DFT results

Q: What does r²SCAN+rVV10 give for the reaction Si2H6(g) → Si2H5* + H* (dissociative adsorption; Si2H5 goes to the Si rest atom and H to the Si adatom) at an adatom and the nearest rest atom (bare Si and bare Si) on clean Si(111) 2×2 surface with Si adatoms (surface supercell of 1.54 nm²) (remark: not checked against measurements)?
A: The ΔE_ads before reaction (negative if bound) is -0.36 eV and the reaction energy relative to the separated reactants is -2.09 eV.

Q: What does rev-vdW-DF2//r²SCAN+rVV10 give for the reaction O-HfI3* + H → O-HfI2* + HI (ligand's removal by a hydrogen atom; following O-H* + HfI4 → O-HfI3* + HI; the grafted Hf is bonded to one O and one OH of the surface) on hydroxylated α-cristobalite SiO₂(101) with 4.9 single silanols per nm² (surface supercell of 1.63 nm²) (remark: not checked against measurements)?
A: The ΔE_ads before reaction (negative if bound) is -0.03 eV, the reaction energy from separated reactants to separated products is 0.37 eV, the E_rxn with the gaseous product still adsorbed, relative to the separated reactants is -0.38 eV and the desorption energy of the gaseous product is 0.76 eV.